Ge3Si2 (Cm) was studied in DFT (LDA), where its average distance d_avg from Si to the 4 nearest atoms equals 2.377 Å. Within DFT-PBEsol, GeSi2O6 (C2) is found to have an average distance d_avg from Si to the 4 nearest atoms of 1.628 Å. Within DFT-PBEsol, Si₃Ge₃N₈ (C2, monoclinic) is found to have an average distance d_avg from Si to the 4 nearest atoms of 1.750 Å and an average distance d_avg from Ge to the 4 nearest atoms of 1.844 Å. PbSi3Sn4 (Cm) was studied in DFT-PBEsol, where its average distance d_avg from Si to the 4 nearest atoms equals 2.637 Å and its average distance d_avg from Pb to the 4 nearest atoms equals 2.705 Å. GeSiO₄ (C2, monoclinic) was studied in DFT-PBEsol, where its average distance d_avg from Si to the 4 nearest atoms equals 1.621 Å. SiGeN₂O (P2₁, monoclinic) was studied in DFT-PBE, where its average distance d_avg from Si to the 4 nearest atoms equals 1.717 Å and its average distance d_avg from Ge to the 4 nearest atoms equals 1.828 Å. Sn3GeHfSiN8 (Pm) was studied in DFT-PBE, where its average distance d_avg from Si to the 4 nearest atoms equals 1.802 Å and its average distance d_avg from Hf to the 4 nearest atoms equals 2.050 Å. Within DFT-PBE, Ge₂SiN₄ (P2₁/m, monoclinic) is found to have an average distance d_avg from Si to the 4 nearest atoms of 1.758 Å.